Calculated properties

OH-terminated α-cristobalite SiO2(101) with 4.9 single Si-OH groups per nm², band of the torsion of OH bonded to Si (one mode per cell) at the reacting site before the step O-Hf(C5H5)2Cl* + H2O → O-Hf(C5H5)2(OH)* + HCl (earlier: HfCp2Cl2 binds at O-H and loses Cl as HCl), simulation cell of 1.6 nm²
functional: GGA-PBEsol
remark: not checked against measurements; less sure, as it couples to atoms that were held
surface-normal component of the infrared intensity per cell: 2.5 km/mol

otherwise hydrogen-covered silicon (111) face, band of the rock of BH2 bonded to Si (one mode per cell) at the reacting site after the step BH3(g) → BH2* + H* (at two neighbouring top atoms (bare Si and bare Si)), simulation cell of 1.2 nm²
functional: rev-vdW-DF2
remark: not checked against measurements; the product may have lower forms
surface-normal component of the infrared intensity per cell: 0.0 km/mol